Simulation summary

[HSE06+BSE] monoclinic BrH4ILiNaO2 in No. 6: binding energy of the lowest direct exciton = 0.527 eV, energy of the lowest bright exciton = 4.407 eV, refractive index at 589 nm with excitons = 1.871
[HISS] MgCd4Hg3S8 in P3m1: calculated smallest direct gap = 1.731 eV
[r²SCAN] tetragonal Nb4Mo intermetallic in No. 87: volume = 17.5 Å³/atom
[r²SCAN] orthorhombic HgPb2STe2 in No. 44: density = 8.253 g/cm³, mean distance to the nearest neighbour = 2.990 Å, lattice constant a = 4.477 Å, lattice constant b = 6.093 Å, lattice constant c = 13.31 Å, mean distance from the Pb site to its 4 nearest neighbours = 3.040 Å
[r²SCAN] tetragonal VMo3 intermetallic in No. 123: volume = 15.0 Å³/atom
[BEEF-vdW] trigonal W2Cu intermetallic in No. 164: volume = 15.1 Å³/atom
[r2SCAN+D3(BJ)] Ta2WVS8 in Pmm2: lowest optical phonon at the zone centre (negative if imaginary) = 24.08 cm⁻¹
[HSE06+D3(BJ)] monoclinic Au4H4S3Se in No. 8: calculated band gap = 2.46 eV
[LAK] MgSc2N in P63/mmc (remark: doubtful: it includes the strain energy of another functional's geometry): formation energy = -1.00 eV/atom
[r2SCAN+D3(BJ)-ATM] rhombohedral zirconium gallium nitride (Zr2GaN) in No. 166, keeping the Ti2GaN lattice: calculated band gap = 0.00 eV
[HSE06] trigonal Al4AsB2Sb5 in No. 156, under +2.25% shear between [0001] and [1-100]: calculated smallest direct gap = 0.382 eV
[LDA] NaAlH4 in Cmcm: electron effective mass = 0.73 m_e
[G0W0+BSE] BaSr5Si2O10 in Fmm2: refractive index at 589 nm with excitons = 1.877
[WC] Ru: density of states within about 0.2 eV of the Fermi level = 0.813 states/eV per atom, mean Fermi velocity = 6.448 10⁵ m/s
[LDA] monoclinic SSeTe2Zn4 in No. 8, under uniaxial strain of -3% in the [010] direction: calculated band gap = 0.16 eV
[r2SCAN+rVV10] monoclinic Br4Ca3PbTe2 in No. 6: density = 4.532 g/cm³, mean distance to the nearest neighbour = 2.963 Å, lattice constant a = 7.656 Å, lattice constant b = 4.397 Å, lattice constant c = 10.15 Å, β of the conventional cell = 104.7 °